First-principles data

In-Ga-Zn oxide (amorphous, 1:3:6 metal atomic ratio), Zn atom (neighbours O at 1.90, 1.92, 1.96 and 2.40 Å; nearest metal Ga at 2.96 Å; 4.17 Å from the defect) at an O vacancy holding one H (charge 0; as H on metal; the missing O was bonded to 2 Ga and 1 Zn; nearest metals Ga at 1.8 Å, Zn at 2.0 Å, Ga at 2.4 Å, Zn at 2.5 Å and Zn at 3.1 Å); HSE06 on r²SCAN geometries (remark: not checked against measurements; a learned potential made the glass; it may ionize in a larger cell; the isotropic part lacks core polarization; this form is never the stable one in HSE06); isotropic ⁶⁷Zn hyperfine coupling constant 13.9 MHz; smallest-magnitude principal component of the zinc-67 hyperfine interaction 13.2 MHz; intermediate-magnitude principal value of the ⁶⁷Zn hyperfine tensor 13.4 MHz; ⁶⁷Zn HFC tensor principal value of greatest magnitude 15.2 MHz
amorphous InGaZnO4 (cooled at 3 K/ps), Zn atom (neighbours O at 1.95, 2.00, 2.02 and 2.12 Å; nearest metal Zn at 2.80 Å; 1.88 Å from the defect) at an O vacancy (charge +1; the missing O was bonded to 1 In, 1 Ga and 2 Zn; nearest metals Ga at 1.8 Å, Zn at 1.9 Å, In at 2.5 Å, Zn at 2.8 Å and Ga at 3.6 Å); LAK on r²SCAN geometries (remark: not checked against measurements; a learned potential made the glass; it may ionize in a larger cell; the isotropic part lacks core polarization; this form is never the stable one in HSE06); isotropic ⁶⁷Zn hyperfine coupling constant 35.5 MHz; smallest-magnitude principal component of the zinc-67 hyperfine interaction 31.0 MHz; intermediate-magnitude principal value of the ⁶⁷Zn hyperfine tensor 34.3 MHz; ⁶⁷Zn HFC tensor principal value of greatest magnitude 41.0 MHz
In-Ga-Zn oxide (amorphous, 2:1:3 metal atomic ratio), Zn atom (neighbours O at 1.92, 1.94 and 2.00 Å; nearest metal Ga at 2.86 Å; 3.33 Å from the defect) at an O vacancy holding one H (charge 0; as H on metal; the missing O was bonded to 1 In and 3 Zn; nearest metals Zn at 1.9 Å, Zn at 2.2 Å, In at 2.2 Å, Zn at 2.4 Å and Zn at 3.2 Å); HSE06 on r²SCAN geometries (remark: not checked against measurements; a learned potential made the glass; it may ionize in a larger cell; the isotropic part lacks core polarization; this form is never the stable one in HSE06); isotropic ⁶⁷Zn hyperfine coupling constant 87.0 MHz; smallest-magnitude principal component of the zinc-67 hyperfine interaction 77.0 MHz; intermediate-magnitude principal value of the ⁶⁷Zn hyperfine tensor 81.0 MHz; ⁶⁷Zn HFC tensor principal value of greatest magnitude 102 MHz
amorphous In-Ga-Zn oxide (In:Ga:Zn = 1:1:4), Zn atom (neighbours O at 1.92, 1.96 and 1.98 Å; nearest metal Zn at 2.74 Å; 1.99 Å from the defect) with the most spin in its sphere at an O vacancy (charge +1; the missing O was bonded to 4 Zn; nearest metals Zn at 2.0 Å, Zn at 2.1 Å, Zn at 2.2 Å, Zn at 3.2 Å and Zn at 3.3 Å); LAK on r²SCAN geometries (remark: not checked against measurements; a learned potential made the glass; the isotropic part lacks core polarization; this form is never the stable one in HSE06); isotropic ⁶⁷Zn hyperfine coupling constant 230 MHz; smallest-magnitude principal component of the zinc-67 hyperfine interaction 218 MHz; intermediate-magnitude principal value of the ⁶⁷Zn hyperfine tensor 220 MHz; ⁶⁷Zn HFC tensor principal value of greatest magnitude 250 MHz